With DFT-LDA, we obtain for gamma-indium(II) selenide (-1.6% uniaxial strain parallel to [11-20]) a cell volume per atom of 28.0 Å³/atom.